Computed values

[r2SCAN+rVV10] Sn₃S₅Se in P3m1, #156: enthalpy of formation = -0.57 eV per atom
[PBE+D3] ordered Mg₀.₅Zn₀.₅Cl₂ in Cmmm, #65: enthalpy of formation = -1.50 eV per atom
[PBEsol] Ba₂SnTiO₆ in P4/mmm, #123: enthalpy of formation = -2.73 eV per atom
[r2SCAN] TiWO₅ in Pm, #6 (remark: doubtful: it includes the strain energy of another functional's geometry): enthalpy of formation = -2.64 eV per atom
[PBEsol] GaBP₂ in R3m, #160: enthalpy of formation = -0.16 eV per atom
[PW91] CdBe₄S₅ in R3m, #160: enthalpy of formation = -0.94 eV per atom
[PBEsol] FeCo2Ni in R-3m (remark: doubtful: it includes the strain energy of another functional's geometry): enthalpy of formation = 0.06 eV per atom
[r2SCAN] ZrPd6Ge3Si3 in P-6m2 (remark: doubtful: it includes the strain energy of another functional's geometry): enthalpy of formation = -0.35 eV per atom
[PBEsol] brookite TiO2 in Pbca (remark: doubtful: it includes the strain energy of another functional's geometry): enthalpy of formation = -3.14 eV per atom [lab value: formation enthalpy = -941.8 kJ/mol (brookite, 298 K)]
[PBEsol] ordered Sn₁.₅Si₀.₅Pb₃ in R3m, #160: enthalpy of formation = 0.29 eV per atom
[optB88-vdW] Pb₂Bi₂Te₅ in P3̄m1, #164: enthalpy of formation = -0.29 eV per atom [lab value: formation enthalpy = -225 kJ/mol]
[LAK] Pb3V2O7 in I4/mmm (remark: doubtful: it includes the strain energy of another functional's geometry): enthalpy of formation = -1.99 eV per atom
[SevenNet-0+D3(BJ) (machine-learned potential)] Cd₂ZnSe₃ in Imm2, #44: enthalpy of formation = -0.60 eV per atom
[PBE] Cs₂SnCl₃I₃ in R3m, #160: enthalpy of formation = -1.47 eV per atom
[PBE] HfZr2SnO8 in P-4m2 (remark: doubtful: it includes the strain energy of another functional's geometry): enthalpy of formation = -2.92 eV per atom
[MACE-MPA-0+D3(BJ) (machine-learned potential)] HgTiO₂Cl₂ in Pmm2, #25: enthalpy of formation = -1.73 eV per atom